Compound  Symmetry  Case  Theory  Remark  Result
FeCu2Al4  R-3m  (0001) surface, 19.7 Å film  MS-B86bl  doubtful: it includes the strain energy of another functional's geometry  surface energy 1.34 J/m²
YWB4  Pbam  (010) surface, 5.8 Å film  r2SCAN+D3(BJ)  -  surface energy 3.02 J/m²
Ir1 Nb1  Pmma  Nb-site Cu (CuNb) (site 2 of 2), 1 of 12 replaced  DFT (r2SCAN)  -  lattice constant a 13.66 Å; lattice constant b 2.852 Å; lattice constant c 4.821 Å; mean distance from the doped site to its 12 nearest neighbours 2.781 Å; change in volume per atom -1.341 %
Mo4 V1  R-3m  (0001) facet, 13.4 Å slab  DFT (r2SCAN)  -  work function 3.91 eV
Y2GaTe  Cmcm  (001) surface, 8.2 Å film  DFT (LDA)  -  density of states within about 0.2 eV of the Fermi level 0.893 states/eV per atom
ordered As2S1.5Te1.5  Cm  -  rev-vdW-DF2  -  mean spacing of the layers 9.344 Å
Ac1 Cs1 S2  R-3m  -  r2SCAN+rVV10  -  volume 34.6 Å³ per atom
Bi2 Mg1 Sr2  Cmc21  (110) facet, 18.8 Å slab  optB88-vdW  -  electron affinity 2.13 eV